First-principles data

B2GP-PLYP-D3(BJ)//ωB97X-D3(BJ) predicts that the gas-phase dissociative electron attachment e⁻ + n-Si4H10 → SiH3SiH2SiH2SiH2⁻ + H (parent molecule: tetrasilane) (remark: not checked against measurements) has a reaction threshold energy from thermochemistry at 0 K of 1.72 eV.

ωB97M-V//ωB97X-D3(BJ) predicts that dissociative electron attachment to gas-phase SnBr₃I yielding SnBr₂I⁻ + Br (remark: not checked against measurements) has a reaction threshold energy from thermochemistry at 0 K of -1.12 eV.

CCSD(T)//ωB97X-D3(BJ) gives the gas-phase dissociative ionization e⁻ + C2HCl3 → CCl2CH + Cl⁺ + 2 e⁻ (parent molecule: trichloroethylene) a reaction threshold energy from thermochemistry at 0 K of 16.90 eV.

ωB97M-V//ωB97X-D3(BJ) gives the gas-phase reaction e + SiFClBr → SiFCl + Br⁺ + 2e (remark: not checked against measurements) a reaction threshold energy from thermochemistry at 0 K of 13.54 eV.

r2SCAN-D4//ωB97X-D3(BJ) predicts that dissociative electron capture by gaseous WSF₃ to give WF₃ + S⁻ (remark: not checked against measurements; a ground state's spin is unsure) has a reaction threshold energy from thermochemistry at 0 K of 3.14 eV.

PBE0-D3(BJ)//ωB97X-D3(BJ) gives the gas-phase reaction e + TeOF → TeO + F⁺ + 2e (remark: not checked against measurements) a reaction threshold energy from thermochemistry at 0 K of 21.03 eV.

CCSD(T)//ωB97X-D3(BJ) gives the gas-phase dissociative ionization e⁻ + InMe(iBu) → In(iBu) + CH3⁺ + 2 e⁻ (remark: not checked against measurements) a reaction threshold energy from thermochemistry at 0 K of 10.90 eV.

r2SCAN-D4//ωB97X-D3(BJ) predicts that dissociative electron capture by gaseous SeI₃ to give SeI₂ + I⁻ (remark: not checked against measurements) has a reaction threshold energy from thermochemistry at 0 K of -2.29 eV.

r2SCAN-D4//ωB97X-D3(BJ) predicts that the gas-phase DI channel e⁻ + GeCl₃(O₂CH) → 2e⁻ + GeCl₂(O₂CH)⁺ + Cl (remark: not checked against measurements) has a reaction threshold energy from thermochemistry at 0 K of 11.39 eV.

r2SCAN-D4//ωB97X-D3(BJ) predicts that the gas-phase electron-impact dissociative ionization Mo(CO)₃(NH₃) + e⁻ → NH₃⁺ + Mo(CO)₃ + 2e⁻ (remark: not checked against measurements) has a reaction threshold energy from thermochemistry at 0 K of 11.22 eV.

ωB97M-V//ωB97X-D3(BJ) predicts that the electron-induced fragmentation of gas-phase LaH into H⁺, a neutral lanthanum atom and 2 outgoing electrons (remark: not checked against measurements; includes a large, rough spin-orbit shift; spin-contaminated; an atom's spin-orbit lowering may be too small) has a reaction threshold energy from thermochemistry at 0 K of 16.14 eV.

PBE0-D3(BJ)//ωB97X-D3(BJ) predicts that the gas-phase dissociative ionization e⁻ + TaCl4(StBu) → TaCl4 + StBu⁺ (rearranged) + 2 e⁻ (remark: not checked against measurements) has a reaction threshold energy from thermochemistry at 0 K of 9.04 eV.

CCSD(T)//ωB97X-D3(BJ) predicts that the gas-phase dissociative ionization e⁻ + CuHF → CuF + H⁺ + 2 e⁻ (remark: not checked against measurements) has a reaction threshold energy from thermochemistry at 0 K of 15.41 eV.

B2GP-PLYP-D3(BJ)//ωB97X-D3(BJ) gives the gas-phase dissociative ionization e⁻ + BMe2(SiCl3) → BMe(SiCl3)⁺ + CH3 + 2 e⁻ (remark: not checked against measurements) a reaction threshold energy from thermochemistry at 0 K of 11.22 eV.

PBE0-D3(BJ)//ωB97X-D3(BJ) gives the gas-phase dissociative ionization e⁻ + Ge(OMe)3 → Ge(OMe)2⁺ (rearranged) + OCH3 + 2 e⁻ (remark: not checked against measurements) a reaction threshold energy from thermochemistry at 0 K of 10.23 eV.

ωB97M-V//ωB97X-D3(BJ) predicts that the gas-phase dissociative electron attachment e⁻ + PdMe → Pd⁻ + CH3 (remark: not checked against measurements) has a reaction threshold energy from thermochemistry at 0 K of 1.46 eV.

CCSD(T)//ωB97X-D3(BJ) gives the gas-phase dissociative ionization e⁻ + CoMe(CO)2 → CoMe(CO)⁺ + CO + 2 e⁻ (remark: not checked against measurements; a large triples correction) a reaction threshold energy from thermochemistry at 0 K of 8.83 eV.

PBE0-D3(BJ)//ωB97X-D3(BJ) gives electron-attachment-induced fragmentation of gaseous La(NH₂) into NH₂⁻ and a neutral lanthanum atom (remark: not checked against measurements; an atom's spin-orbit lowering may be too small) a reaction threshold energy from thermochemistry at 0 K of 3.39 eV.

B2GP-PLYP-D3(BJ)//ωB97X-D3(BJ) predicts that the gas-phase dissociative electron attachment e⁻ + InMe(SMe) → InMe⁻ + SMe (remark: not checked against measurements) has a reaction threshold energy from thermochemistry at 0 K of 1.44 eV.

B2GP-PLYP-D3(BJ)//ωB97X-D3(BJ) predicts that the gas-phase dissociative electron attachment e⁻ + SnF2I → SnF2 + I⁻ (remark: not checked against measurements) has a reaction threshold energy from thermochemistry at 0 K of -2.39 eV.

ωB97M-V//ωB97X-D3(BJ) gives the gas-phase DI channel e⁻ + IrI(CO)₃ → 2e⁻ + Ir(CO)₃⁺ + I (remark: not checked against measurements) a reaction threshold energy from thermochemistry at 0 K of 10.50 eV.

r2SCAN-D4//ωB97X-D3(BJ) predicts that the gas-phase dissociative ionization e⁻ + SnCl3(NMe2) → SnCl3 + NMe2⁺ + 2 e⁻ (remark: not checked against measurements; a ground state's spin is unsure; the ion is taken intact, though it has a lower isomer) has a reaction threshold energy from thermochemistry at 0 K of 10.79 eV.

ωB97M-V//ωB97X-D3(BJ) predicts that the gas-phase reaction e + WBr₆ → WBr₅ + Br⁺ + 2e (remark: not checked against measurements; far from the other functionals; includes a large, rough spin-orbit shift) has a reaction threshold energy from thermochemistry at 0 K of 12.67 eV.

B2GP-PLYP-D3(BJ)//ωB97X-D3(BJ) gives the gas-phase dissociative electron attachment e⁻ + CF3CH2 → CF3 + CH2⁻ (parent molecule: 2,2,2-trifluoroethyl radical) (remark: not checked against measurements) a reaction threshold energy from thermochemistry at 0 K of 3.96 eV.